Calculated properties

formula & space group & system & theory & remark & result & observed \\
\hline
rutile SnO2 & P42/mnm & -1.2% biaxial strain in the (100) plane & rigid-ion Morse (force field) & without LO-TO splitting & highest optical phonon frequency at Γ 868 cm-1 & unstrained SnO2 (rutile, P42/mnm): highest zone-centre phonon 776 cm⁻¹ (B2g Raman) \\
Ag3AsSe4 & P-43m & -2.4% biaxial strain in the (111) plane, other dimensions held & HSE06 & - & energy relative to the unstrained structure 10.23 meV per atom; half-trace of the in-plane stress tensor (compression negative) -2.706 GPa & - \\
HfPtZn & P21/m & - & MACE-MPA-0 (machine-learned potential) & - & average volume per atom 17.2 Å3/atom & - \\
Mg2SSe & R-3m & -1% equibiaxial strain in (0001) & BEEF-vdW & - & average volume per atom 19.2 Å3/atom & - \\
La2WN4 & Fddd & - & r2SCAN & - & calculated minimum direct band gap 1.986 eV & - \\
Ge4Si & I4/mmm & - & HISS & - & density of states within about 0.2 eV of the Fermi energy 0.279 states/eV per atom & - \\
Li2SrPbSb2 & P-3m1 & - & PBEsol & - & average volume per atom 25.8 Å3/atom & - \\
rubidium bisulfide (RbHS) & P21/m & -0.75% equibiaxial strain in (010) & r2SCAN & - & wavenumber of the lowest-lying optical phonon at the Brillouin zone centre (negative if imaginary) 35.68 cm-1; mean clamped-ion dielectric constant 2.660; n_avg (long-wavelength limit, mean over directions) 1.631 & - \\
LuInSe2 & R-3m & - & PBEsol & - & conduction-band effective mass 0.54 m0 & - \\
BaRu2AsP & I4mm & - & LDA & - & density of states within about 0.2 eV of the Fermi energy 0.336 states/eV per atom & - \\
Cu3YAl2O6 & C2/m & - & PBEsol & doubtful & hole effective mass m_h* harmonically averaged over directions 2.681 m0 & - \\
Ba3Sc4O9 & R-3 & - & r2SCAN+D3(BJ)-ATM & - & hole effective mass m_h* harmonically averaged over directions 1.384 m0 & - \\
Al3P2As & I-4m2 & at 2 GPa & DD-RSH-CAM & - & calculated VBM–CBM gap 2.22 eV & - \\
In3GaP2Sb2 & Cm & - & HSEsol & - & calculated VBM–CBM gap 0.24 eV & - \\
SrBePH & P3m1 & at the lattice parameters of CaBePH & r2SCAN & - & mean nearest-neighbour (NN) spacing 1.832 Å; average distance from the Sr site to its 3 nearest neighbors 2.241 Å & - \\
Mn3Ge4S3Se4 & R3m & - & SevenNet-l3i5 (machine-learned potential) & not the ground state & average volume per atom 20.6 Å3/atom & - \\
GaAl2B2N5 & Imm2 & - & PET-OMat-S (machine-learned potential) & - & polycrystalline shear modulus in the Voigt-Reuss-Hill approximation 151.5 GPa; polycrystalline Young's modulus (Hill) 373.9 GPa; Voigt-Reuss-Hill Poisson ratio ν_VRH 0.234; estimated Vickers hardness (empirical correlation) 22.88 GPa; longitudinal sound velocity v_l (polycrystalline) 10.36 km s⁻¹; speed of sound (shear waves, polycrystal) 6.106 km s⁻¹ & - \\
YRu & Pm-3m & - & r2SCAN+SOC & - & average volume per atom 19.5 Å3/atom & - \\
HfTi2Zn3 & P4/mmm & - & PBEsol & without LO-TO splitting & highest optical phonon frequency at Γ 248 cm-1 & - \\
Na3CrMo2O6 & C2/m & - & vdW-DF-C09 & not the ground state & net spin moment 0.25 μ_B/atom & - \\
Sr2LaNbO6 & R-3 & - & PBEsol & - & ε_s 56.5 & Sr(La0.5Nb0.5)O3 (alloy): static permittivity 37 (ceramic, microwave frequency) \\
MgRhZn & Amm2 & +2% equibiaxial strain in (100) & PET-OMAD-S (machine-learned potential) & - & average volume per atom 14.8 Å3/atom & - \\
Zr2Ir3Al2 & R-3m & at the lattice parameters of Zr2Ir3In2 & PBEsol & without LO-TO splitting & highest optical phonon frequency at Γ 256 cm-1 & - \\
TiTa2Si2 & P4/mbm & - & PBEsol & - & ΔE_f -0.74 eV per atom & - \\